DFT results

Crystal; Symmetry; System; Method; Work function [eV]
WB; Fm-3m; (100) surface; r²SCAN; 4.76
B6V5(111); Cmmm, no. 65; -; r²SCAN; 4.66
B2CoHoNi2(021); Cmmm, no. 65; nonmagnetic calculation; LDA; 4.38
Be3Ni2Zr(201); Cmmm, no. 65; nonmagnetic calculation; r²SCAN; 4.51
Er2RuIr; Fm-3m; (110) surface; r²SCAN; 3.81
TlSe; Fm-3m; (100) surface; r²SCAN+rVV10; 4.93
Hf2N3Ta4(211); P42/mnm, no. 136; -; r²SCAN; 3.80
ThNi2RuBe2; Cmmm; (131) surface, no spin; r²SCAN; 3.92